{"formula": "a-InGaO (In:Ga = 2:1)", "case": "O atom (bonded to 3 In and 1 Ga; 2.60 Å from the defect) at interstitial H (charge +1; as a hydroxyl; nearest metals In at 2.6 Å, In at 2.6 Å, In at 2.8 Å, Ga at 2.8 Å and Ga at 3.0 Å)", "xc": "LAK on r2SCAN geometries", "remark": "such values missed their lab check; a learned potential made the glass", "¹⁷O quadrupolar coupling constant C_Q [MHz]": -2.05}
{"formula": "amorphous InGaZnO4 of low density (4.75 g/cm³)", "case": "O atom (bonded to 1 In, 1 Ga and 1 Zn; 3.00 Å from the defect) at an O vacancy holding two H (charge 0; as two H on metals; the missing O was bonded to 2 In, 1 Ga and 1 Zn; nearest metals In at 2.0 Å, Ga at 2.3 Å, Zn at 2.6 Å, In at 2.6 Å and Zn at 3.5 Å)", "xc": "LAK on r2SCAN geometries", "remark": "such values missed their lab check; a learned potential made the glass; includes a lasting rearrangement of the glass", "¹⁷O quadrupolar coupling constant C_Q [MHz]": 4.56}
{"formula": "In-Ga-Zn oxide (amorphous, 1:4:1 metal atomic ratio)", "case": "O atom (bonded to 3 Ga and 1 Zn; 2.96 Å from the defect) at interstitial H (charge -1; as H on metal; nearest metals Ga at 1.7 Å, Zn at 1.8 Å, Ga at 2.8 Å, Ga at 3.0 Å and Ga at 3.1 Å)", "xc": "HSE06 on r2SCAN geometries", "remark": "such values missed their lab check; a learned potential made the glass; usually not the lowest form at this charge", "¹⁷O quadrupolar coupling constant C_Q [MHz]": 3.94}
{"formula": "In-Ga-Zn oxide (amorphous, 1:1:2 metal atomic ratio)", "case": "O atom (bonded to 1 Ga and 2 Zn; 2.97 Å from the defect) at an O vacancy (charge +2; the missing O was bonded to 1 Ga and 2 Zn; nearest metals Zn at 2.4 Å, Zn at 2.5 Å, Ga at 3.0 Å, Zn at 3.1 Å and Ga at 3.3 Å)", "xc": "r2SCAN", "remark": "such values missed their lab check; a learned potential made the glass", "¹⁷O quadrupolar coupling constant C_Q [MHz]": 4.56, "EFG tensor asymmetry": 0.28}
{"formula": "In-Ga-Zn oxide (amorphous, 2:1:3 metal atomic ratio)", "case": "O atom (bonded to 2 In and 1 Zn; 3.75 Å from the defect) at an O vacancy holding two H (charge +2; as one H on metal and a hydroxyl; the missing O was bonded to 4 In; nearest metals In at 2.2 Å, In at 2.2 Å, In at 2.5 Å, Zn at 3.0 Å and In at 3.1 Å)", "xc": "LAK on r2SCAN geometries", "remark": "such values missed their lab check; a learned potential made the glass; includes a lasting rearrangement of the glass", "¹⁷O quadrupolar coupling constant C_Q [MHz]": -3.48}
{"formula": "a-InZnO (In:Zn = 1:5)", "case": "O atom (bonded to 1 In and 3 Zn; 3.37 Å from the defect) at interstitial H (charge -1; as a hydroxyl; nearest metals Zn at 2.5 Å, Zn at 2.6 Å, Zn at 2.6 Å, Zn at 2.7 Å and In at 2.7 Å)", "xc": "HSE06 on r2SCAN geometries", "remark": "such values missed their lab check; a learned potential made the glass; it may ionize in a larger cell; metals trap two of the electrons, and in HSE06 such forms are almost never as stable as charge +1; includes a lasting rearrangement of the glass", "¹⁷O quadrupolar coupling constant C_Q [MHz]": 4.28}
{"formula": "a-GaZnO (Ga:Zn = 1:1)", "case": "O atom (bonded to 1 Ga and 3 Zn; 2.83 Å from the defect) at an O vacancy holding two H (charge +2; as one H on metal and a hydroxyl; the missing O was bonded to 2 Ga and 1 Zn; nearest metals Ga at 1.5 Å, Zn at 2.4 Å, Ga at 2.5 Å, Zn at 3.1 Å and Zn at 3.3 Å)", "xc": "LAK on r2SCAN geometries", "remark": "such values missed their lab check; a learned potential made the glass; the sign means little, as η is near 1", "¹⁷O quadrupolar coupling constant C_Q [MHz]": -2.00}
{"formula": "amorphous In-Ga oxide (In:Ga = 1:2)", "case": "O atom (bonded to 3 Ga at 1.83 to 1.91 Å), defect-free, quenched sample 5", "xc": "r2SCAN with semicore states", "remark": "such values missed their lab check; a learned potential made the glass", "¹⁷O quadrupolar coupling constant C_Q [MHz]": 4.82}
{"formula": "In-Ga-Zn oxide (amorphous, 1:3:6 metal atomic ratio)", "case": "O atom (bonded to 1 Ga and 2 Zn; 2.86 Å from the defect) at an O vacancy (charge +2; the missing O was bonded to 1 Ga and 3 Zn; nearest metals Zn at 2.3 Å, Zn at 2.5 Å, Zn at 2.6 Å, Ga at 2.8 Å and Zn at 3.2 Å)", "xc": "r2SCAN", "remark": "such values missed their lab check; a learned potential made the glass; includes a lasting rearrangement of the glass", "¹⁷O quadrupolar coupling constant C_Q [MHz]": 4.62, "EFG tensor asymmetry": 0.24}
{"formula": "In-Ga-Zn oxide (amorphous, 3:2:1 metal atomic ratio)", "case": "O atom (bonded to 1 In, 1 Ga and 2 Zn at 1.96 to 2.32 Å), non-defective cell, melt-quench realization 3", "xc": "LAK on r2SCAN geometries", "remark": "such values missed their lab check; a learned potential made the glass", "¹⁷O quadrupolar coupling constant C_Q [MHz]": -1.43}
{"formula": "amorphous In-Ga-Zn oxide (In:Ga:Zn = 1:2:1)", "case": "O atom (bonded to 1 In, 1 Ga and 1 Zn; 3.63 Å from the defect) at an O vacancy with one H 3.9 Å away (charge -1; as H on metal; the missing O was bonded to 1 In and 2 Ga; the metals nearest to the vacant site are In at 1.4 Å, Ga at 1.7 Å, Zn at 2.2 Å, Ga at 2.8 Å and Zn at 3.6 Å)", "xc": "r2SCAN", "remark": "such values missed their lab check; a learned potential made the glass; metals trap two of the electrons, and in HSE06 such forms are almost never as stable as charge +1", "¹⁷O quadrupolar coupling constant C_Q [MHz]": 5.14, "EFG tensor asymmetry": 0.24}
{"formula": "amorphous In-Ga-Zn oxide (In:Ga:Zn = 5:1:3)", "case": "O atom (bonded to 2 In and 2 Zn; 3.37 Å from the defect) at interstitial H (charge +1; as a hydroxyl; nearest metals Ga at 2.5 Å, In at 2.6 Å, In at 2.6 Å, In at 2.9 Å and In at 3.1 Å)", "xc": "HSE06 on r2SCAN geometries", "remark": "such values missed their lab check; a learned potential made the glass", "¹⁷O quadrupolar coupling constant C_Q [MHz]": 2.65}